Calculated properties

* KMg2Cd2As3 (space group No. 166): LDA formation energy from the elements -0.46 eV per atom